Computed values

Compound	Space group	System	Functional	Remark	Result
gas-phase insertion reaction of SiF2 with SiBr4 giving SiBr3SiBrF2	-	-	transition-state theory with Eckart tunneling on r²SCAN-D4//ωB97X-D3(BJ)	the same calculation in ωB97M-V missed its lab check on rates; may be far slower at low pressure	log10(k_∞/cm³ molecule⁻¹ s⁻¹) at 100 °C -20.2; log10(k_∞/cm³ molecule⁻¹ s⁻¹) at 200 °C -19.0; log10(k_∞/cm³ molecule⁻¹ s⁻¹) at 300 °C -18.1; log10(k_∞/cm³ molecule⁻¹ s⁻¹) at 400 °C -17.5
Au on Ru's site in amorphous Ru72B28	-	mean over sites	r2SCAN	a learned potential made the glass	q_Bader(Au) -0.42 e; Bader volume of Au 16.5 Å^3; magnetic moment of Au 0 Bohr magnetons; first-neighbour distance of the Au atom 2.25 Å
Zn_i in amorphous Ni50Zr50	-	atom relaxed after insertion at the largest voids, unweighted mean over sites	r2SCAN	a learned potential made the glass	net atomic charge of Zn at its resting site from Bader analysis -0.65 e; volume of the Bader basin of Zn at its resting site 16.7 Å^3; Zn magmom, relaxed site 0 Bohr magnetons; minimum interatomic distance to Zn at its resting site 2.39 Å
isolated Ag adatom on Zn(0001) at an A step (square microfacet)	-	-	transition-state theory on r²SCAN+rVV10	this method missed its lab check on barriers; only a scale, as the barrier is under 3 kT	jump rate per path over the step edge to the lower terrace at 25 °C 3.5e+11 s⁻¹; jump rate per path over the step edge to the lower terrace at 100 °C 4.7e+11 s⁻¹; jump rate per path over the step edge to the lower terrace at 250 °C 6.4e+11 s⁻¹; jump rate per path over the step edge to the lower terrace at 400 °C 7.7e+11 s⁻¹
gas-phase dissociation Si(NEtMe)(OMe)2 → Si(NEtMe)(OMe) + OCH3	-	-	CCSD(T)//ωB97X-D3(BJ)	not checked against measurements	BDE(0 K) 2.78 eV
Si on Hf's site near the interface of monoclinic HfO2(001) on amorphous SiO2	-	1.3 Å into the monoclinic HfO2 from interface 1, at a site bonded to 7 O	HISS	one site in one model; the same calculation in HSE06 missed its lab check	effective electron correlation energy, U_eff, of the defect in charge state 0 4.76 eV; effective electron correlation energy, U_eff, of the defect in charge state -1 -0.56 eV
Cu substituting for Ir at the coincidence interface of IrAl(110) with O-terminated α-quartz SiO2(0001)	-	one solute atom per 1.27 nm², matched at 10:6 surface cells, rotated by 0°, SiO2 strained by 1.4% and -0.6%	r2SCAN	not checked against measurements; an idealized interface, with no sites tried inside the SiO2; the partner has distorted; the host has moments that may be an artifact; the conductor would break within itself first; the fracture surfaces are metastable; the bare oxygen-rich face may have a lower form	substitutional-solute segregation energy to the IrAl fracture surface from bulk IrAl (negative for favorable segregation) -1.94 eV
monoclinic HfO2	P21/c	In on Hf's site next to interstitial H, charge +1, spin 1/2, about C1 symmetry, nucleus: Hf with 7 O at 2.07 to 2.20 Å, 2.07 Å from the atom with the most spin	r²SCAN on HSE06 geometries	-	spin density integrated over the atom's Voronoi cell -0.016 electrons
amorphous mixed oxide of indium, gallium and zinc in the atomic proportions 1:2:1	-	O atom (bonded to 1 In, 2 Ga and 1 Zn; 3.40 Å from the defect) at an O vacancy holding one H (charge -1; as H on metal; the missing O was bonded to 1 In and 2 Zn; nearest metals Zn at 1.7 Å, Zn at 1.9 Å, In at 2.3 Å, Ga at 3.3 Å and Ga at 3.7 Å)	r2SCAN	such values missed their lab check; a learned potential made the glass; metals trap two of the electrons, and in HSE06 such forms are almost never as stable as charge +1	NQCC C_Q for ¹⁷O -2.43 MHz; quadrupolar asymmetry 0.18
amorphous In-Ga-Zn oxide (In:Ga:Zn = 3:1:2)	-	O atom (bonded to 2 In and 2 Zn; 3.06 Å from the defect) at an O vacancy (charge +2; the missing O was bonded to 2 In and 1 Zn; nearest metals Zn at 2.2 Å, In at 2.6 Å, In at 2.6 Å, Zn at 2.9 Å and In at 3.1 Å)	r2SCAN	not checked against measurements; a learned potential made the glass; without the cell's charged background, about 0.2 eV higher per unit of positive charge; with the core hole its sign may differ	O 1s binding energy shift without final-state effects, relative to the O average in the defect-free film 0.28 eV; O 1s binding energy shift in the initial-state approximation, relative to the same atom without the defect 0.37 eV
short-circuited Ir/KNbO3/Ir heterostructure (tetragonal P4mm film, all layers (001)-oriented)	-	16 cation planes thick, ending in NbO2 below and KO above, fcc Ir strained to fit the film, abrupt single-domain model, polarized toward the top interface, reached by spontaneous reversal from the opposite polarity, at the interface that the polarization points away from	r²SCAN+rVV10	not checked against measurements	areal density of O(film)–Ir(electrode) contacts 12.7 per nm²; closest O(film)···Ir(electrode) contact 2.09 Å; average length of interfacial contacts between O atoms of the film and Ir atoms of the electrode 2.09 Å; areal density of Nb(film)–Ir(electrode) contacts 25.4 per nm²; closest Nb(film)···Ir(electrode) contact 2.89 Å; average length of interfacial contacts between Nb atoms of the film and Ir atoms of the electrode 2.90 Å
β-Si3N4(0001) with 6.0 NH2 and 6.0 NH per nm²	-	C atom (in C5H4F3O2, which has no bond to the surface; bonded to 3 H and C) of reacted trifluoroacetylacetone (enol) (split into C5H4F3O2 (with no bond to the surface) and H (on N)), coverage 0.67 per nm²	PBEsol ΔSCF on r²SCAN+rVV10 geometries	not checked against measurements; other products may be lower	core-level C 1s binding-energy shift (relative to C bonded to 3 H and C in gaseous Htfac) -2.60 eV